Calculated properties

Gd2La2O3N [No. 6] | DFT-PBEsol | density 8.749 g/cm^3 | mean distance to the closest neighbouring atom 2.436 Å | a-axis lattice constant 6.059 Å | b lattice parameter 3.499 Å | c-axis lattice parameter 6.195 Å | cell angle beta (conventional cell) 109.0 deg
Pb2CaSbBr2Cl [No. 123] | HISS | calculated bandgap energy 0.0 eV
Mg2Sc2MoWO8 [C2/m], at 15 GPa | DFT-HSE06 (remark: not the ground state; doubtful) | calculated bandgap energy 1.3 eV
CdO [F-43m], at 3 GPa | DFT-PBEsol | orientation-averaged phonon thermal conductivity at room temperature 9.511 W/mK | orientation-averaged phonon thermal conductivity at room temperature for isotopically pure material 9.756 W/mK